- InGaZnO₄ (amorphous, quench rate = 3 K/ps), O atom (bonded to 2 Ga and 1 Zn; 3.61 Å from the defect) at interstitial H (charge +1; as a hydroxyl; nearest metals Ga at 2.3 Å, Zn at 2.4 Å, Zn at 2.5 Å, Ga at 2.6 Å and Zn at 3.2 Å): r2SCAN (remark: such values missed their lab check; a learned potential made the glass) C_Q(¹⁷O) 4.98 MHz, EFG tensor asymmetry 0.53